DFT-PBE run on ordered Hf0.5Ti0.5O2 (space group I-4m2, #119), -2.4% (001) biaxial strain finished: strain-induced change in total energy = 12.52 meV/atom, mean in-plane stress σ∥ (positive = tensile) = -6.493 GPa